* amorphous Al2O3 with 7.2×10¹⁴ OH/cm², reaction O-H* + MoO2Cl2 → O-MoO2Cl* + HCl at a full inhibitor layer of hexanethiol (bound by HexSH + OH* → C6H13S* + H2O; 4.5 per nm²), cell footprint 1.11 nm², gas pressure set to 10 Pa: transition-state theory on HSE06-D3(BJ)//r2SCAN+rVV10 (remark: not checked against measurements; one patch of a glass that a learned potential made; the slab has a lower form; with estimated vibrations) log10 of the site-normalized net reaction rate in s⁻¹ at 250 °C, with competing channels neglected -10.5, log10 of the site-normalized net reaction rate in s⁻¹ at 400 °C, with competing channels neglected -8.2, log10 of the site-normalized net reaction rate in s⁻¹ at 550 °C, with competing channels neglected -6.7
* bare TiN(100) surface, reaction CH3S* → CH3* + S* at a full inhibitor layer of methanethiol (bound by MeSH → CH3S* + ½ H2; 6.2 per nm²), simulation cell cross-section 1.78 nm²: transition-state theory on optB88-vdW//r2SCAN+rVV10 (remark: r2SCAN+rVV10 missed its lab check on layers' densities and losses) Arrhenius parameter E_a for the forward rate constant at 250 °C 1.69 eV, common logarithm of the forward-reaction rate coefficient in s⁻¹ at 250 °C -3.8, log10(forward TOF / s⁻¹) at 250 °C, without the back reaction -3.8
* Ru(0001) (clean), band of the Hf-Cl stretch of Cl bonded to Hf and Ru (2 modes per cell) at the reacting site after the step HfCl4 → HfCl3* + Cl*, supercell cross-section 1.0 nm²: r2SCAN+rVV10 (remark: not checked against measurements; the product may have lower forms) IR intensity per cell from the dynamic dipole normal to the surface 2.0 km/mol
* the gas-phase reaction Si(vinyl)4 → Si(vinyl)3 + vinyl: r2SCAN-D4//PBE0-D3(BJ) (remark: not checked against measurements) BDE at 298 K 351.2 kJ mol⁻¹
* the gas-phase silylation BCl3 + SiH2Cl2 → BCl2SiHCl2 + HCl: PBE0-D3(BJ)//ωB97X-D3(BJ) (remark: not checked against measurements) enthalpy change of the reaction at 298 K 84.9 kJ mol⁻¹
* Ru_2 cluster adsorbed on W(110), lowest-energy flat-lying configuration: r2SCAN+rVV10 minimum Ru–Ru distance within the cluster 2.87 Å, min. distance to a surface tungsten atom 2.39 Å, sum of the Bader charges of the cluster atoms -1.14 e, μ_spin(cluster), Hirshfeld 0.6 μB, binding energy of the cluster to the surface, relative to the free cluster in the same frozen geometry (positive if bound) 11.56 eV
* RuAl (space group Pm-3m), under a constant hydrostatic pressure of 4 GPa, in tension along [100], other stresses relaxed, stress and strain counted from the hydrostatic state: DFT (PBEsol) (remark: not checked against measurements) theoretical tensile strength, taken at the first true-stress peak 24.8 GPa, engineering tensile strain at peak stress 15 %
* amorphous InGaZnO4, O atom (neighbours Ga at 1.84 Å (which has 4 O), Zn at 1.93 Å (4 O), Zn at 2.05 Å (4 O); 2.95 Å from the defect) at an O vacancy (charge 0; the missing O was bonded to 1 Ga and 3 Zn; nearest metals Zn at 1.7 Å, Zn at 1.8 Å, Ga at 1.8 Å, Zn at 2.6 Å and In at 3.4 Å): DFT (r2SCAN) (remark: such values missed their lab check; a learned potential made the glass) NQCC C_Q for ¹⁷O -3.26 MHz, η_Q 0.74